Simulation summary

Crystal	Symmetry	Case	Theory	Remark	Result
alpha-quartz SiO2	P3221	interstitial Li, charge 0, spin 1/2, about C1 symmetry, nucleus: O with 2 Si at 1.60 to 1.76 Å and 1 Li at 1.82 Å, 1.76 Å from the atom with the most spin	r2SCAN on HSE06 geometries	this charge is never the stable one; its structure isn't quite that of the measured centre; in a test radical the isotropic part was over 25% off the all-electron value	isotropic ¹⁷O hyperfine coupling a -179 MHz; axial ¹⁷O hyperfine coupling b (A∥ = a + 2b) -14.2 MHz
alpha-Al2O3	R-3c	interstitial O next to interstitial O, charge +2, spin 1, about C1 symmetry, nucleus: O with 4 Al at 1.84 to 2.03 Å, 5.64 Å from the atom with the most spin	DD-PBE0 on HSE06 geometries	-	isotropic ¹⁷O hyperfine coupling a -9.89 MHz; axial ¹⁷O hyperfine coupling b (A∥ = a + 2b) -5.46 MHz; quadrupole coupling eQVzz/h of ¹⁷O 2.42 MHz; net spin on the atom (in its Voronoi cell) 0.058 electrons
monoclinic HfO2	-	C on the O site adjacent to C on the O site, charge +1, spin 1/2, on the O site with 3 Hf at a mean 2.08 Å and the O site with 3 Hf at a mean 2.08 Å, about C1 symmetry, nucleus: O with 4 Hf at 2.15 to 2.26 Å, 2.98 Å from the atom with the most spin	DFT-HSE06	-	isotropic ¹⁷O hyperfine coupling a -4.97 MHz; axial ¹⁷O hyperfine coupling b (A∥ = a + 2b) -2.93 MHz; quadrupole coupling eQVzz/h of ¹⁷O 0.49 MHz; field-gradient asymmetry η 0.40; net spin on the atom (in its Voronoi cell) 0.022 electrons; net s spin on the atom (in its PAW sphere) 0.001 electrons
InGaZnO4	P2/m	F on O's site next to Li on Zn's site, Ga and Zn ordered in rows, charge +1, spin 1/2, on the O site with 3 In and 1 Zn at a mean 2.12 Å, about Cs symmetry, nucleus: O with 2 Ga at 1.97 Å and 1 Li at 2.13 Å, with the most spin	DD-PBE0 on HSE06 geometries	-	isotropic ¹⁷O hyperfine coupling a -51.4 MHz; axial ¹⁷O hyperfine coupling b (A∥ = a + 2b) -124 MHz; quadrupole coupling eQVzz/h of ¹⁷O -12.6 MHz; net spin on the atom (in its Voronoi cell) 0.810 electrons
HfZrO4	No. 7	N at an interstitial site, polar orthorhombic phase, Hf and Zr in alternate (001) planes, charge 0, spin 1/2, about C1 symmetry, nucleus: O with 2 Zr at 2.01 to 2.22 Å and 1 Hf at 2.14 Å, 2.53 Å from the atom with the most spin	DD-PBE0 on HSE06 geometries	-	isotropic ¹⁷O hyperfine coupling a -9.57 MHz; axial ¹⁷O hyperfine coupling b (A∥ = a + 2b) -4.94 MHz; net spin on the atom (in its Voronoi cell) 0.029 electrons
monoclinic Ga2O3	-	Na on the Ga site, charge -1, spin 1/2, on the Ga site with 6 O at a mean 2.00 Å, about C1 symmetry, nucleus: O with 2 Ga at 1.77 to 1.78 Å and 1 Na at 2.11 Å, 3.18 Å from the atom with the most spin	DD-PBE0 on HSE06 geometries	-	isotropic ¹⁷O hyperfine coupling a -3.37 MHz; axial ¹⁷O hyperfine coupling b (A∥ = a + 2b) -2.81 MHz; net spin on the atom (in its Voronoi cell) 0.015 electrons